low-temperature Al₁₁Mn₄, (100) face, top layer a half-occupied layer of Al, then Al and 2 Al
functional: DFT-r2SCAN
outward relaxation of surface Al atoms relative to the slab center: -0.15 Å

Pb₃Zr₅S [P6₃/mcm, hexagonal], (112̄2) face, top layer Pb, then 2 Zr
functional: DFT-r2SCAN
outward relaxation of surface Pb atoms relative to the slab center: 0.02 Å

Sr3Mg2Cu2Sb4 [P-3m1], (0001) surface, ending in Mg over Sb
functional: r²SCAN+rVV10
outward relaxation of surface Mg atoms relative to the slab center: -0.20 Å

SbSe₂ [C2/m, monoclinic], (112̄) face, top layer SbSe₂, then SbSe₂
functional: r²SCAN+rVV10
outward relaxation of surface Sb atoms relative to the slab center: -0.15 Å

Sc₂MnO₄ [Fd3̄m, cubic], (110) face, top layer a half-occupied layer of O, then a half-occupied layer of Sc, a half-occupied layer of O and MnScO₂
functional: r²SCAN+U
outward relaxation of surface O atoms relative to the slab center: -0.08 Å

GaCoTh [P6̄2m, hexagonal], (101̄0) face, top layer Th, then Co
functional: DFT-r2SCAN
outward relaxation of surface Th atoms relative to the slab center: -0.23 Å

PtNiSr₃O₆ [R3̄c, rhombohedral], (112̄0) face, top layer 2 Sr, then 2 O
functional: r²SCAN+U
outward relaxation of surface Sr atoms relative to the slab center: -0.18 Å

Sc₇GeS₅ [Cmcm, orthorhombic], (130) face, top layer ScGe, then 2 Sc and 2 S
functional: DFT-r2SCAN
outward relaxation of surface Ge atoms relative to the slab center: 0.02 Å
outward relaxation of surface Sc atoms relative to the slab center: -0.30 Å

Dion–Jacobson phase Nb₃Sr₂CsO₁₀, (101) face, top layer a half-occupied layer of O, then O and Sr
functional: DFT-r2SCAN
outward relaxation of surface O atoms relative to the slab center: -0.09 Å

NbS2 [R-3m], (01-18) surface, ending in S (out of NbS2) over NbS (out of NbS2) and NbS2
functional: r²SCAN+rVV10
outward relaxation of surface S atoms relative to the slab center: -0.34 Å

CsTbP4O12 [P21], (001) surface, ending in O (out of 3 O) over P, 2 O (out of 3 O) and CsO
functional: DFT-r2SCAN
outward relaxation of surface O atoms relative to the slab center: -0.02 Å

Sc₄As₃Te [P6₃/mmc, hexagonal], (101̄0) face, top layer Sc₂As₂Te, then Sc₄As₂
functional: DFT-r2SCAN
outward relaxation of surface Sc atoms relative to the slab center: -0.52 Å
outward relaxation of surface As atoms relative to the slab center: 0.12 Å
outward relaxation of surface Te atoms relative to the slab center: -0.06 Å

Hg₂MgS₃ [Imm2, orthorhombic], (100) face, top layer Hg2MgS3, then Hg2MgS3
functional: r²SCAN+rVV10
outward relaxation of surface Mg atoms relative to the slab center: -0.41 Å
outward relaxation of surface Hg atoms relative to the slab center: -0.48 Å

In₄CuEu [Cmcm, orthorhombic], (010) face, top layer a half-occupied layer of In, then In
functional: DFT-r2SCAN
outward relaxation of surface In atoms relative to the slab center: -0.15 Å

CrAg₂O₂ [P3̄m1, trigonal], (011̄1) face, top layer O, then Ag
functional: DFT-r2SCAN
outward relaxation of surface O atoms relative to the slab center: -0.04 Å

semi-Heusler CuMnSb, (110) face, top layer a half-occupied layer of CuMnSb, then CuMnSb
functional: DFT-r2SCAN
outward relaxation of surface Cu atoms relative to the slab center: -0.30 Å
outward relaxation of surface Mn atoms relative to the slab center: -0.57 Å
outward relaxation of surface Sb atoms relative to the slab center: 0.11 Å